Simulation summary

- Au₃Cu in I4/mmm, +2.4% equibiaxial strain in (100), other strain components zero: r2SCAN+D4 density of states within about 0.2 eV of the Fermi level 0.275 states/eV per atom, mean Fermi velocity 11.75 10⁵ m/s, energy relative to the unstrained cell 17.36 meV/atom, mean in-plane stress, positive in tension 6.760 GPa
- TiRh₅ in Cmmm, under 10 GPa pressure: r²SCAN volume 13.4 Å³ per atom
- zinc aluminum selenide in I4̄2m: GGA-PBEsol energy of formation -0.79 eV per atom
- NaBeAs in P-6m2: SCAN hole mass (harmonic mean over directions) 0.537 m_e, energy relative to the P63/mmc structure 22.62 meV/atom
- KTlS₅ in Cm: GGA-PBEsol hole mass (harmonic mean over directions) 1.358 m_e, shear modulus (Hill average) 7.38 GPa, Young's modulus (Hill average) 18.29 GPa, Poisson's ratio (Hill average) 0.239, longitudinal speed of sound in a polycrystal 2.409 km/s
- Sc₄AsSb₂Bi in P2/m: DFT-LDA density of states within about 0.4 eV of the Fermi level 0.229 states/eV per atom
- CaGaAlTe₄ in P4/nbm: HSE calculated smallest direct gap 1.534 eV
- Nb₂Ru₃ in I4/mmm: r2SCAN+D3(BJ)-ATM volume 15.5 Å³ per atom
- Y₄InAl in P6̄m2: HSE12 calculated band gap 0.00 eV
- Cd2HgS2Te in I-4m2: DFT-LDA lowest optical phonon at the zone centre (negative if imaginary) 34.66 cm⁻¹
- Sn₃S₂Se₄ in Cm, biaxially strained by +1% in the (001) plane: rVV10 lowest optical phonon at the zone centre (negative if imaginary) 47.25 cm⁻¹
- WV2TaC4 in R3m: r²SCAN energy of formation -0.41 eV per atom
- In₂SMoO₈ in Cmmm: HSE mean electron mass 0.83 electron masses
- Pt₃Rh in Pm3̄m, under 6 GPa pressure: HSE (remark: without LO-TO splitting) top optical phonon 220 cm⁻¹
- Ag2CdSiSe4 in Pmn21: GGA-PBEsol calculated band gap 0.39 eV
- Mg₃Mn₃Se₄Te₂ in P3m1, biaxially strained by +1% in the (0001) plane: GGA-PBEsol (remark: not the ground state) volume 27.6 Å³ per atom
- BiSbSTe₂ in Cm: optB86b-vdW calculated band gap 0.41 eV
- Ca₂ZrTiN₄ in P4mm: GGA-PBEsol (remark: without LO-TO splitting) top optical phonon 821 cm⁻¹
- V₄PdZn in P4/mmm: LDA (VWN) calculated band gap 0.00 eV
- SrPb5Te6 in C2/m: PET-OMat-S (machine-learned potential) lowest optical phonon at the zone centre (negative if imaginary) 19.47 cm⁻¹
- Zn2Sn2PAs3 in C2: r²SCAN hole mass (harmonic mean over directions) 0.104 m_e, highest zone-centre vibration of the computed cell 322.3 cm⁻¹
- Ag₂Al₂SeS₃ in C2: optB88-vdW calculated band gap 1.67 eV
- VNi₂Si₃ in P4̄m2: r²SCAN energy of formation -0.35 eV per atom
- Cd₅Se₂Te₃ in R3m: r²SCAN lowest optical phonon at the zone centre (negative if imaginary) 21.46 cm⁻¹
- zinc-blende beryllium selenide in F4̄3m, biaxially strained by +2.4% in the (111) plane: LAK volume 18.3 Å³ per atom
- Cr₃MoRu₂ in R3̄m: HSE bulk modulus 294 GPa
- LaCu₄Ag₂ in I4/mmm: GGA-PBEsol volume 16.1 Å³ per atom
- CsLuS₂O₈ in P3̄m1: GGA-PBEsol (remark: doubtful) hole mass (harmonic mean over directions) 4.594 m_e
- Ag₂PbGeCl₆ in R3: GGA-PBEsol calculated band gap 2.66 eV
- NiGeO3 in R3c, on the lattice of NiSnO3: r²SCAN largest spin moment on one atom 1.698 μB
- Ca₂SSe in R3̄m: mBJ calculated smallest direct gap 3.742 eV
- Ag2HgZrTe4 in I-42m: PET-OMat-S (machine-learned potential) volume 34.8 Å³ per atom